YSc3In2P6 [C2/m] by MACE-MPA-0 (machine-learned potential) -> bulk modulus 87 GPa
VPd3Ni2Ge3 [Amm2] by SevenNet-l3i5 (machine-learned potential) (remark: doubtful: it relaxed to a cell whose proportions differ from the given one's by over 8%) -> bulk modulus 167 GPa
S2Se2TaW [P-6m2], neutral Se_i center, 24-atom cell by PBE+D3(BJ) -> largest displacement of a host atom 1.228 angstrom
Al2LiRh [Fm-3m], neutral V_Rh center, 32-atom cell, from the pure elements by DFT-PBEsol -> E_f 3.18 eV